DFT results

[r2SCAN] PdAlCr4S8 (I-4m2, tetragonal), at a temperature of 600 K: median free path (heat carriers) = 51 nm, median speed (heat carriers) = 3.0 km/s, median lifetime (heat carriers) = 13 ps